With ωB97M-V//ωB97X-D3(BJ), we obtain for gaseous (CH3)2CHNCHN (remark: not checked against measurements) an AIE (cation rearranges) of 6.30 eV. With B2GP-PLYP-D3(BJ)//ωB97X-D3(BJ), we obtain for gaseous GeH2I2 (name: diiodogermane) (remark: not checked against measurements) an AIE (cation rearranges) of 9.10 eV and an adiabatic electron affinity (AEA) of 1.50 eV. With r2SCAN-D4//ωB97X-D3(BJ), we obtain for gaseous AlHMe (name: hydrido(methyl)aluminium) a first adiabatic ionization energy of 6.74 eV. Calculations on gaseous CF3OCF3 (name: bis(trifluoromethyl) ether) with r2SCAN-D4//ωB97X-D3(BJ) yield a first adiabatic ionization energy of 12.55 eV. Calculations on gaseous WMe3 (name: trimethyltungsten) with PBE0-D3(BJ)//ωB97X-D3(BJ) (remark: not checked against measurements; a ground state's spin is unsure) yield a first adiabatic ionization energy of 6.89 eV. Calculations on gaseous Rh(CO)(OH2) (name: aqua(carbonyl)rhodium) with ωB97M-V//ωB97X-D3(BJ) (remark: not checked against measurements; a ground state's spin is unsure) yield a first adiabatic ionization energy of 6.93 eV. With ωB97M-V//ωB97X-D3(BJ), we obtain for gaseous Cu(OMe)2 (name: dimethoxocopper) (remark: not checked against measurements; a ground state's spin is unsure) a first adiabatic ionization energy of 8.70 eV. Calculations on gaseous InH(NHtBu) (name: (tert-butylamido)hydridoindium) with ωB97M-V//ωB97X-D3(BJ) (remark: not checked against measurements) yield a first adiabatic ionization energy of 6.17 eV. Calculations on gaseous PCl2(NHtBu) (name: (tert-butylamino)dichlorophosphine) with ωB97M-V//ωB97X-D3(BJ) (remark: not checked against measurements; the ion is at best metastable) yield a first adiabatic ionization energy of 8.61 eV. Calculations on gaseous SiHFBr (name: bromofluorosilyl radical) with CCSD(T)//ωB97X-D3(BJ) yield a first adiabatic ionization energy of 7.89 eV. Calculations on gaseous GaMe2(NMe2) (name: (dimethylamido)dimethylgallium) with CCSD(T)//ωB97X-D3(BJ) (remark: not checked against measurements) yield a first adiabatic ionization energy of 7.57 eV. With ωB97M-V//ωB97X-D3(BJ), we obtain for gaseous AlMe(tBu) (name: (tert-butyl)(methyl)aluminium) a first adiabatic ionization energy of 5.87 eV. Calculations on gaseous Ga(NHMe) (name: (methylamido)gallium) with r2SCAN-D4//ωB97X-D3(BJ) (remark: not checked against measurements) yield a first adiabatic ionization energy of 7.77 eV. With r2SCAN-D4//ωB97X-D3(BJ), we obtain for gaseous IrFCl3 (name: trichlorofluoroiridium) (remark: not checked against measurements) a first adiabatic ionization energy of 9.90 eV, a vertical electron affinity of 3.87 eV, an adiabatic electron affinity (AEA) of 4.02 eV and a VDE of the anion of 4.14 eV. Calculations on gaseous ZnCl2(PH3) (name: dichloro(phosphine)zinc) with PBE0-D3(BJ)//ωB97X-D3(BJ) (remark: not checked against measurements; DFT may falsely share the charge between the ion's pieces) yield a first adiabatic ionization energy (cation fragmented but still loosely held together) of 9.43 eV. With PBE0-D3(BJ)//ωB97X-D3(BJ), we obtain for gaseous ZrF2Cl2 (name: dichlorodifluorozirconium) (remark: not checked against measurements) a first adiabatic ionization energy of 11.23 eV, a vertical electron affinity of 0.34 eV, an adiabatic electron affinity (AEA) of 1.14 eV and a VDE of the anion of 2.15 eV. Calculations on gaseous GeCl2(NEtMe) (name: dichloro(ethylmethylamido)germanium) with ωB97M-V//ωB97X-D3(BJ) (remark: not checked against measurements; the ion is at best metastable) yield a first adiabatic ionization energy of 7.29 eV. With ωB97M-V//ωB97X-D3(BJ), we obtain for gaseous Co2(CO)8 (name: dicobalt octacarbonyl) (remark: not checked against measurements; far from the other functionals; the double hybrid and the other functionals disagree; spin-contaminated) an AIE (cation rearranges) of 6.94 eV. With ωB97M-V//ωB97X-D3(BJ), we obtain for gaseous Hf(GeH3)Cl2 (name: dichloro(germyl)hafnium) (remark: not checked against measurements) a first adiabatic ionization energy of 7.37 eV. Calculations on gaseous ZnMe(CF3) (name: methyl(trifluoromethyl)zinc) with ωB97M-V//ωB97X-D3(BJ) (remark: not checked against measurements) yield a first adiabatic ionization energy of 9.77 eV, an adiabatic electron affinity (AEA) of 0.15 eV and a VDE of the anion of 1.13 eV. Calculations on gaseous FeF(CO)4 (name: tetracarbonylfluoroiron) with B2GP-PLYP-D3(BJ)//ωB97X-D3(BJ) (remark: not checked against measurements; a ground state's spin is unsure) yield a first adiabatic ionization energy of 8.56 eV. Calculations on gaseous Zn(dmae) (name: (2-dimethylaminoethoxo)zinc) with r2SCAN-D4//ωB97X-D3(BJ) (remark: not checked against measurements; the ion is at best metastable) yield a first adiabatic ionization energy of 6.69 eV. Calculations on gaseous GeH2(NEt2) (name: (diethylamido)dihydridogermanium) with ωB97M-V//ωB97X-D3(BJ) (remark: not checked against measurements) yield a first adiabatic ionization energy of 6.30 eV. Calculations on gaseous TiCl2Br (name: bromodichlorotitanium) with B2GP-PLYP-D3(BJ)//ωB97X-D3(BJ) (remark: not checked against measurements) yield a first adiabatic ionization energy of 8.60 eV, a vertical electron affinity of 1.65 eV, an adiabatic electron affinity (AEA) of 2.07 eV and a VDE of the anion of 2.52 eV. With CCSD(T)//ωB97X-D3(BJ), we obtain for gaseous CBrI2 (name: bromodiiodomethyl radical) a first adiabatic ionization energy of 7.57 eV. With ωB97M-V//ωB97X-D3(BJ), we obtain for gaseous SiF4(NH3) (name: amminetetrafluorosilicon) (remark: not checked against measurements) a first adiabatic ionization energy (cation fragmented but still loosely held together) of 10.11 eV. Calculations on gaseous SnHPh (name: hydrido(phenyl)tin) with ωB97M-V//ωB97X-D3(BJ) (remark: not checked against measurements) yield a first adiabatic ionization energy of 7.85 eV. With PBE0-D3(BJ)//ωB97X-D3(BJ), we obtain for gaseous CHFBr (name: bromofluoromethyl radical) a first adiabatic ionization energy of 8.38 eV. With PBE0-D3(BJ)//ωB97X-D3(BJ), we obtain for gaseous CoOF2 (name: difluorooxocobalt) (remark: not checked against measurements; lacks the spin-orbit correction) a first adiabatic ionization energy of 11.76 eV. With B2GP-PLYP-D3(BJ)//ωB97X-D3(BJ), we obtain for gaseous RuS (name: ruthenium monosulfide) (remark: not checked against measurements; a ground state's spin is unsure) a first adiabatic ionization energy of 8.42 eV. With ωB97M-V//ωB97X-D3(BJ), we obtain for gaseous AsS2 (name: arsenic disulfide) (remark: not checked against measurements) an AIE (cation rearranges) of 7.70 eV, a vertical electron affinity of 3.00 eV, an adiabatic electron affinity (AEA) of 3.36 eV and a VDE of the anion of 3.48 eV. Calculations on gaseous CI (name: iodomethylidyne radical) with r2SCAN-D4//ωB97X-D3(BJ) yield a first adiabatic ionization energy of 8.72 eV.